Crystal; Symmetry; System; Method; Remark; Mean electron mass [m_e]
aluminum chloride oxide (AlOCl); Pca21; -; HSE12s; -; 0.50
cadmium dibromide (CdBr2); P63mc; 2D sheet, 4 ML; HSE12s; -; 0.30
Mg3ZnCd2S4Se2; P1; -; PBEsol; -; 0.19
Cs2SiH6; P-3m1; -; EV93; -; 0.46
Li4Si2SeS5; Cm; -; LDA; -; 0.53
MgGa2Te4; C2; -; r2SCAN; -; 0.40
Ga4AlP5; R3m; -; AM05; -; 0.35
Zr2Sn2S7Se; Pm; 2D sheet, 1 monolayer; HSE06+D3; -; 0.33
NaLi3N12; C2/m; -; BLYP+D3; -; 1.27
Li4AlGa3Se8; I-4m2; -; r2SCAN; -; 0.20
MgAgInS3; Cm; -; r2SCAN; -; 0.21
Cs4CrTe4; I-42m; -; GAM; doubtful; 1.19